First-principles data

DFT (r2SCAN) gives the basal 90° Shockley partial in aluminum nitride [P63mc] (Burgers vector 1/3⟨1-100⟩, line along ⟨11-20⟩, glide plane (0001), lowest core structure found, dipole array with cores 14 Å apart) (remark: not checked against measurements; a split core, whose energy depends on the cell) a core energy (core radius b, mean of the Al and N cores) of 0.886 eV/Å and a line energy (core, elastic and stacking fault parts, mean of the Al and N cores) of 1.575 eV/Å. DFT (r2SCAN) gives polar orthorhombic Hf0.5Zr0.5O2 with Te substituting for 12.5% of the cations (stress-free, one quasi-random Hf14Zr14Te4O64 cell, uniform polarization reversal through the tetragonal structure) (remark: the same calculation in r2SCAN+rVV10 missed its lab check; the tetragonal structure is distorted; real films switch at far lower fields) an intrinsic coercive field from the path's steepest slope (forward) of 20.7 MV/cm and an intrinsic coercive field from the path's steepest slope (backward) of 39.1 MV/cm. ωB97M-V/SMD//B3LYP-D4 with no outer waters gives the aqueous half-reaction [CeO(H2O)6]²⁺ + H2O + H⁺ + e⁻ ⇌ [Ce(OH)(H2O)7]²⁺ (remark: this method missed its lab check; the method's mean absolute error on like measurements is 0.49 V) a standard reduction potential vs SHE of 1.45 V. DFT (r2SCAN) gives an Ag-on-Si substitution (Ag_Si) in beta-silicon nitride (in its lowest form at each charge) (remark: not checked against measurements) a lowest principal value of the elastic dipole (positive if it expands the crystal) (charge -3, Fermi level at the valence band top) of 17.4 eV, a middle principal value of the elastic dipole (positive if it expands the crystal) (charge -3, Fermi level at the valence band top) of 30.6 eV and a highest principal value of the elastic dipole (positive if it expands the crystal) (charge -3, Fermi level at the valence band top) of 31.9 eV. HSE06 on r²SCAN geometries gives a Ga atom (bonded to 4 O at 1.83 to 1.95 Å) in amorphous gallium zinc oxide with an atomic Ga:Zn ratio of 2:1 (defect-free, quenched sample 1) (remark: such values missed their lab check; a learned potential made the glass; the sign means little, as η is near 1) a quadrupole coupling C_Q of ⁷¹Ga of 21.2 MHz. HSE06 ΔSCF on r²SCAN+rVV10 geometries gives a Si atom (in C3H9Si; bonded to 3 C, and to O of the surface) of reacted SiMe3Cl (split into C3H9Si (on O) and Cl (on Zr)) on hydroxyl-covered monoclinic ZrO2(-111) with a bridging OH density of 4.5 × 10¹⁴ cm⁻² (coverage 0.75 per nm²) (remark: its lab check passed, but had no case like this; other products may be lower) a core-level Si 2p3/2 binding energy (from the vacuum level of the adsorbate-free surface, calibrated to one measured line) of 106.05 eV. DFT (r2SCAN) predicts that Te-doped GaAs (F-43m, 8.1×10²⁰ cm⁻³, 3.7% of As sites substituted) (periodic array of neutral dopants, at the undoped r2SCAN lattice, no spin-orbit coupling) (remark: the same calculation in HSE06 missed its lab check; the sampled k-points may miss some valleys) has a rise of the absorption edge (undoped host with as many electrons in jellium) of 0.814 eV, an optical effective mass (undoped host with as many electrons in jellium) of 0.204 m_e and a unscreened plasma energy (undoped host with as many electrons in jellium) of 2.35 eV. HSE06 on r²SCAN geometries gives a Ga atom (bonded to 5 O; 3.52 Å from the defect) at an O vacancy holding two H (charge 0; as two H on metals; the missing O was bonded to 1 Ga and 2 Zn; nearest metals Zn at 1.7 Å, Ga at 2.2 Å, Zn at 2.6 Å, Zn at 3.3 Å and Ga at 3.7 Å) in reduced-density amorphous InGaZnO4 (ρ = 5.53 g cm⁻³) (remark: such values missed their lab check; a learned potential made the glass; includes a lasting rearrangement of the glass) a quadrupole coupling C_Q of ⁷¹Ga of 16.5 MHz.